Calculated properties

We ran r²SCAN+rVV10//rev-vdW-DF2 on the reaction cyclo[CH(SiCl3)CHCHCHCH]* → (Cp)* + SiCl3* on Si-terminated CoSi2(111) (remark: not checked against measurements) and found that its ΔE of reaction with adsorbates at infinite separation is -0.98 eV.
When the reaction N-H* + SiMe2(NMe2)2 → N-SiMe2(NMe2)* + HNMe2 (SiMe2(NMe2)2 = bis(dimethylamino)dimethylsilane) on NH2/NH3-terminated AlN(0001), with NH2 on 3/4 and NH3 on 1/4 of the topmost Al atoms (1.00 nm² slab cell, gas phase at 10 Pa) is calculated with transition-state theory on optB88-vdW//r²SCAN+rVV10 (remark: not checked against measurements; includes a surface proton's move; the polar slab has an unscreened field), the Arrhenius activation energy for desorption of the gaseous product at 250 °C is 0.50 eV and the lg(k_des/s⁻¹) for gaseous product desorption, T = 250 °C is 11.0.
When V on C's site in 3C-SiC in F-43m (charge +3, V relaxed off the site, like an interstitial beside a vacancy, no free-carrier scattering, 1e20 defects/cm³) is calculated with HSE06 (partly with r²SCAN force constants) + T-matrix and Boltzmann transport (remark: the same calculation in r2SCAN missed its lab check on dopants that give free carriers; the defect's scattering is probably a little low; may not be converged in the phonon mesh), the κ_lat(200 K) is 245 W/(m·K), the κ_lat(400 K) is 143 W/(m·K) and the κ_lat(600 K) is 106 W/(m·K).
When Ni cluster with 5 atoms on Rh(111) (most stable flat-lying geometry) is calculated with PBEsol, the r_min(Ni-Ni) within the cluster is 2.40 Å, the closest contact with a surface Rh atom is 2.39 Å, the net Bader charge of the cluster is 0.45 e, the total Hirshfeld spin moment of the cluster is 2.9 μB and the adhesion energy relative to the free cluster frozen in its supported geometry (positive = bound) is 12.19 eV.
We ran optB88-vdW//rev-vdW-DF2 on the reaction Ti(C6H6)2(g) + 3 Al(C2H5)3(g) → Al3Ti(s) + 2 C6H6(g) + 9 C2H4(g) + 9/2 H2(g) (remark: this method missed its lab check, putting depositions too far uphill) and found that its reaction energy (electronic) is 6.67 eV, its reaction free energy at 200 °C with each gas at 1 bar is -1.53 eV, its reaction free energy at 300 °C with each gas at 1 bar is -2.98 eV and its reaction free energy at 400 °C with each gas at 1 bar is -4.42 eV.
We ran r²SCAN+rVV10//rev-vdW-DF2 on the reaction Mo(PF3)6(g) + 12 (CH3)3CNH2(g) → Mo(s) + 12 CH3C(CH2)CH3(g) + 6 N2(g) + 6 PH3(g) + 18 HF(g) (remark: this method missed its lab check, putting depositions too far uphill) and found that its reaction energy (electronic) is 33.93 eV, its reaction free energy at 200 °C with each gas at 1 bar is 8.82 eV, its reaction free energy at 300 °C with each gas at 1 bar is 4.36 eV and its reaction free energy at 400 °C with each gas at 1 bar is -0.12 eV.
When a Ga atom (bonded to 4 O; 3.70 Å from the defect) at an O vacancy holding one H (charge -1; as H on metal; the missing O was bonded to 2 In, 1 Ga and 1 Zn; nearest metals Ga at 1.9 Å, Zn at 1.9 Å, In at 2.1 Å, In at 2.3 Å and In at 3.7 Å) in non-crystalline In–Ga–Zn oxide with [In]:[Ga]:[Zn] = 3:1:2 is calculated with HSE06 on r²SCAN geometries (remark: such values missed their lab check; a learned potential made the glass; metals trap two of the electrons, and in HSE06 such forms are almost never as stable as charge +1), the C_Q(⁷¹Ga) is 24.0 MHz.
We ran harmonic free energies on RPBE//rev-vdW-DF2 on an adlayer of PF3 on Mo/Si-terminated tetragonal MoSi2(110) (1.25 nm² cell) (remark: not checked against measurements; rough, and ignores reactions) and found that its equilibrium adsorbate coverage at 200 °C, p(PF3) = 10 Pa is 0.0 per nm², its equilibrium adsorbate coverage at 300 °C, p(PF3) = 10 Pa is 0.0 per nm² and its equilibrium adsorbate coverage at 400 °C, p(PF3) = 10 Pa is 0.0 per nm².
When a vacuum-separated Hf0.5Zr0.5O2 (100) slab containing 4 cation planes and constructed from the antipolar orthorhombic structure (space group Pbca) (clean slab, Hf and Zr on alternating planes, indexed to a 10.0 × 5.2 × 5.1 Å bulk cell) is calculated with r²SCAN+rVV10 (remark: not checked against measurements), the σ_surf along the 5.06 Å cell vector (tension-positive convention) is -2.45 N/m, the surface stress f⊥ (perpendicular to the 5.06 Å cell edge, positive for tension) is 0.67 N/m and the magnitude of the surface shear stress along the 5.06 Å cell edge is 0.10 N/m.
We ran HSE06 on an intact N2 molecule in the interstitial space of amorphous In–Ga–Zn oxide (In/Ga/Zn = 5/1/6) (void-adjacent site, q = 0 geometry: N2 molecule, no metal bond on one N, d(N–In) = 2.57 Å for the other, EF = E_CBM, referenced to gas-phase N2) (remark: a learned potential made the glass; not checked against measurements; without dispersion; one site in one model) and found that its charged-state formation energy (q = 0) is 1.50 eV.
When a free-standing (001) film of 6 cation layers cut from monoclinic (P21/c) HfO2 (2×1 cell, bare, doped with 2 N for O and 1 O vacancy per 53 Å² cell, dopants in the middle layers) is calculated with r²SCAN on r²SCAN+rVV10 geometries (remark: not checked against measurements), the reaction energy for N doping by NH3 with H2O given off is 3.365 eV per N and the magnitude of the change in the vacuum-level step ΔE_vac due to doping is 0.15 eV.
We ran detailed balance with unit sticking on RPBE//rev-vdW-DF2 on RhF6 adsorbed on Si-terminated MnP-type RhSi(011) (axes b < a < c) (remark: the same calculation in rev-vdW-DF2 missed its lab check on binding energies) and found that its desorption rate constant at 200 °C, log10(k/s⁻¹) is -41.6, its desorption rate constant at 300 °C, log10(k/s⁻¹) is -31.6 and its desorption rate constant at 400 °C, log10(k/s⁻¹) is -24.7.